Computed values

Lu2Co3Si5 (C2/c) by r2SCAN (remark: the magnetic order is undecided) => largest atomic magnetic moment 0.56 μ_B, magnetization 0.00 T, absolute DOS spin polarization at E_F 0.0 %, energetic preference for ferromagnetism over the lowest-lying alternative ordering -4 meV per magnetic atom
simmonsite (Na2LiAlF6) by r2SCAN => theoretical density 3.12 g/cm³, decomposition energy ΔE_d (compound minus competing phases) 0 meV/atom, cohesive energy E_c 4.70 eV/atom
Li2MgI4 (Fd-3m) by PBE => theoretical density 3.89 g/cm³, decomposition energy ΔE_d (compound minus competing phases) 50 meV/atom, cohesive energy E_c 2.54 eV/atom
Nb2CBi2 (P-3m1) by r2SCAN => formation enthalpy -0.3 eV/atom
BiMnVO5 (P-1) by r²SCAN+U+rVV10 => theoretical density 5.96 g/cm³, decomposition energy ΔE_d (compound minus competing phases) -20 meV/atom
Cs2PbHgF6 (Fm-3m) by r²SCANh => calculated minimum direct band gap 4.15 eV, theoretical density 6.32 g/cm³
dicobalt phosphide (P4/nmm) by r2SCAN => largest atomic magnetic moment 1.09 μ_B, magnetization 0.00 T, absolute DOS spin polarization at E_F 0.0 %, energetic preference for ferromagnetism over the lowest-lying alternative ordering -20 meV per magnetic atom
strontium triarsenide (C2/m) by r²SCAN+rVV10 => formation enthalpy -0.7 eV/atom
Th2VS5 (Pbam) by r2SCAN => shear modulus G 41.5 GPa, elastic modulus 106 GPa
iron(III) bromide (R-3c) by r²SCAN+rVV10 => cell volume per atom 25 Å^3/atom
MgPo (F-43m) by HSE06 => calculated minimum direct band gap 1.88 eV
Rb2AuBi (Cmcm) by r²SCAN+rVV10 => cell volume per atom 38 Å^3/atom
Ta3Ni5 (P4/mmm) by r2SCAN => cell volume per atom 13 Å^3/atom
NaCu3Te2 (R-3m) by HSE06 => cell volume per atom 21 Å^3/atom
β-manganese pyrovanadate, gap: HSE06, wavelength: 589, thickness: 500 by r²SCAN+U => calculated Kane energy at the minimum direct band gap 0.08 eV
CuCrF6 (P21/m) by r²SCAN+U => formation enthalpy -2.4 eV/atom